At the transition-state theory on rev-vdW-DF2//r2SCAN+rVV10 level, the reaction [C4H10O2Si]H* + MoCl5 → [C4H10O2Si]MoCl4* + HCl at a full inhibitor layer of butyltrihydroxysilane (bound by Si(nBu)(OH)3 + H* → SiC4H11O2* + H2O; 2.8 per nm²), less one molecule per cell, on amorphous SiO2 with 4.1 OH per nm² (1.45 nm² cell, gas at 10 Pa) (remark: not checked against measurements; an unconfirmed saddle; one patch of a glass that a learned potential made; the separated products may be too high; the slab has a lower form; with estimated vibrations) shows a lg(r_net / s⁻¹) per site, competing pathways excluded, T = 250 °C of 1.0, a lg(r_net / s⁻¹) per site, competing pathways excluded, T = 400 °C of 0.7 and a lg(r_net / s⁻¹) per site, competing pathways excluded, T = 550 °C of 0.5.